First-principles data

| Formula | Space group | Method | Average volume per atom [A^3/atom] |
|---|---|---|---|
| La3Y4Th4 | #139 | r2SCAN | 33.7 |
| CaBi2Te2Se2 | #166 | rev-vdW-DF2 | 31.5 |